compound  space group  method  remark  result
Al₂Pd₃Zn  P4/mmm, #123  PBEsol  -  density of states within about 0.2 eV of the Fermi energy 0.337 states/eV per atom; GH 54.49 GPa; Young's modulus (Voigt–Reuss–Hill average) 147.5 GPa; elastic tensor component C11 203.4 GPa; elastic tensor component C12 151.8 GPa; elastic tensor component C13 150.3 GPa
Cd₃HgSeTe₃  Amm2, #38  r²SCAN  -  ρ 7.501 g/cm^3; mean NN distance 2.804 Å; unit-cell edge length a 4.254 Å; b 11.81 Å; cell length c 8.805 Å; mean radius of the first coordination shell around the cadmium site 2.997 Å
Ta₃Ni  Pm3̄n, #223  SevenNet-l3i5 (machine-learned potential)  without LO-TO splitting  highest optical phonon frequency at Γ 213 cm⁻¹
Al2BAs3  I-4m2  HSE06  -  theoretical band gap 1.56 eV